Computed values

With HSE, we obtain for Al2TeS [R3m] (on the lattice of Ga2TeS) a density of states within about 0.2 eV of the Fermi level of 0.160 states/eV per atom and a mean Fermi velocity of 6.589 10⁵ m/s.

With HSE, we obtain for ordered Ba₀.₅Sr₀.₅PtGaSn₂ [Amm2] a density of states within about 0.2 eV of the Fermi level of 0.275 states/eV per atom.